Simulation summary

At the r²SCAN level, the NbTaScCaO3N3 (01-15) surface (R3, #146) shows a γ_surf of 1.41 J/m^2.